DFT results

| formula | case | theory | remark | E_B(Si 2p3/2) (adsorbate-free surface E_vac = 0, calibrated to one experimental line) [eV] | silicon 2p3/2 core-electron binding energy shift (ΔCEBE) from the same level in the substrate [eV] |
|---|---|---|---|---|---|
| bare Si(111), with adatoms and rest atoms (2×2) | surface Si atom (bonded to 3 Si, and to Si of the adsorbate; 1.1 Å below the adsorbate-free surface's top heavy atom) beside reacted SiCl4 (split into Cl3Si (on Si) and Cl (on Si)), coverage 0.65 per nm² | PBEsol ΔSCF on r²SCAN+rVV10 geometries | its lab check passed, but had no case like this; the real surface's full reconstruction is left out; other products may be lower | 104.41 | 0.18 |